DFT results

HgB2C8N8 [P-3m1], in the unit cell of ZnB2C8N8 | PET-MAD-S 1.6+D3(BJ) (machine-learned potential) | elastic constant C44 10.17 GPa | Poisson's ratio (Hill average) 0.387
Al5In2As6Sb [R3m] | PET-MAD-S 1.6 (machine-learned potential) | elastic constant C44 29.46 GPa | Poisson's ratio (Hill average) 0.275 | Vickers hardness (empirical estimate) 4.924 GPa | longitudinal speed of sound in a polycrystal 4.887 km/s | transverse speed of sound in a polycrystal 2.721 km/s | elastic Debye temperature 307.7 K